Simulation summary

DFT (PBE) run on rhombohedral Cd7S6Se (R3m), ε_biax = -1.5% in the (0001) plane finished: cell parameter a = 4.157 angstrom, c-axis lattice parameter = 73.34 angstrom, density = 4.803 g/cc, mean nearest-neighbor separation = 2.564 angstrom, d_min(Cd–first shell) = 2.554 angstrom, maximum first-shell bond length around cadmium = 2.670 angstrom